First-principles data

formula  system  method  remark  result
amorphous InGaZnO4 of low density (4.75 g/cm³)  O atom (bonded to 1 In and 3 Zn; 3.09 Å from the defect) at interstitial H (charge -1; as H on metal; nearest metals In at 1.9 Å, In at 1.9 Å, Ga at 3.2 Å, Ga at 3.2 Å and Zn at 3.3 Å)  DFT-r2SCAN  not checked against measurements; a learned potential made the glass; usually not the lowest form at this charge; includes a lasting rearrangement of the glass; without the cell's charged background, about 0.2 eV higher per unit of positive charge; with the core hole its sign may differ  O 1s XPS binding energy shift (initial-state approximation) referenced to the mean of all O sites in the defect-free film -0.37 eV; ΔE$_{B}$(O 1s, initial state) with respect to the same site in the defect-free cell -0.18 eV
amorphous In-Ga-Zn-O (In:Ga:Zn = 5:1:6)  O atom (bonded to 1 In and 3 Zn; 3.38 Å from the defect) at an O vacancy (charge 0; the missing O was bonded to 2 In, 1 Ga and 1 Zn; nearest metals Ga at 1.6 Å, In at 1.8 Å, Zn at 2.3 Å, In at 2.7 Å and In at 3.5 Å)  HSE06 on r²SCAN geometries  such values missed their lab check; a learned potential made the glass; the sign means little, as η is near 1  ¹⁷O QCC (C_Q) -1.25 MHz
LiF(100) surface  reaction Li* + F* + SiBr4(g) → Li vacancy + LiBr(g) + SiFBr3(g) at a top Li atom (originally bonded to 5 F), 1.18 nm² slab cell  r²SCAN+rVV10  this method missed its lab check on which materials etch  ΔE$_{overall}$ per atom removed 3.11 eV
amorphous In-Ga-Zn-O (In:Ga:Zn = 5:1:3)  O atom (bonded to 3 In and 1 Zn; 2.56 Å from the defect) at an O vacancy (charge +2; the missing O was bonded to 3 In and 1 Ga; nearest metals In at 2.3 Å, In at 2.3 Å, Ga at 2.5 Å, In at 2.6 Å and In at 3.4 Å)  DFT-r2SCAN  such values missed their lab check; a learned potential made the glass  ¹⁷O QCC (C_Q) 3.73 MHz; electric field gradient asymmetry parameter 0.63